DFT results

formula & space group & case & functional & minimum optical phonon frequency ω_min at the Γ point (imaginary modes negative) [cm⁻¹] \\
\hline
CuNa2AsS4 & I-42m & cell parameters taken from Na2CuSbS4 & HSE & 64.35 \\
beta-lead dioxide & - & +1% equibiaxial strain in (110) & LDA & 39.86 \\